Simulation summary

According to r2SCAN+rVV10, polar orthorhombic Hf0.5Zr0.5O2 (space group Pca2_1) with 3.12% of the cations replaced by Ga and 3.12% by P (stress-free, one quasi-random Hf15Zr15GaPO64 cell) has a Bader charge of Ga (average) of 2.00 e, a Bader charge of Hf (average) of 2.73 e, a Bader charge of Zr (average) of 2.69 e, a Bader charge of P (average) of 3.84 e and a Bader charge of O (average) of -1.36 e.